Simulation summary

Formula, Method, Computed minimum direct band gap [eV], expt.
zinc-blende ZnS, GW (G0W0@PBE), 3.417, "band gap = 3.68 eV (zincblende, 300 K)"